Task: estimate the r²SCAN+rVV10 result for Mg2NF(101) (I41/amd) with a ScPt(110) (Pm-3m) overlayer (remark: this method failed a lab check: work of separation).
Answer: work of separation 1.26 J/m²

Q: What does r²SCAN+rVV10 give for Nb4O5(100) (P42/nmc) with a vanadium phosphide (10-10) (P63/mmc) overlayer?
A: The work of separation is 2.95 J/m², the shortest distance across is 1.72 Å and the contact potential is 0.73 eV.

Q: What does r²SCAN+rVV10 give for silver(111) in contact with dititanium nitride (110) (anti-rutile structure)?
A: The work of separation is 2.38 J/m², the work of adhesion (at most twice the metal's surface energy) is 2.38 J/m², the contact angle is 23 degrees and the spacing is 1.88 Å.

Q: What does r²SCAN+rVV10 give for I41/amd Sn(100) on Pm-3m SrTiO3(100) (remark: this method failed a lab check: work of separation)?
A: The work of separation is 0.60 J/m².

Task: estimate the r²SCAN+rVV10 result for iridium(001) in contact with Sr-terminated strontium hafnate (010) (orthorhombic perovskite structure) (remark: this method failed a lab check: a work of adhesion's change between two substrates).
Answer: work of separation 1.37 J/m², work of adhesion (at most twice the metal's surface energy) 1.37 J/m² and contact angle 128 degrees

Q: What does r²SCAN+rVV10 give for scandium(0001) in contact with TiAl-terminated Ti3AlC(111) (antiperovskite structure)?
A: The work of separation is 3.42 J/m², the work of adhesion (at most twice the metal's surface energy) is 3.00 J/m², the contact angle is 0 degrees and the spacing is 2.51 Å.

Task: estimate the r²SCAN+rVV10 result for cesium sulfide (001) (Pnma) with a SrAgP(10-12) (P63/mmc) overlayer.
Answer: work of separation 0.68 J/m², shortest distance across 2.53 Å and interface dipole 1.96 eV

Q: What does r²SCAN+rVV10 give for lanthanum oxide (0001) (P-3m1) with an yttrium orthovanadate (110) (I41/amd) overlayer?
A: The work of separation is 0.85 J/m², the shortest distance across is 2.19 Å and the interface dipole is 1.20 eV.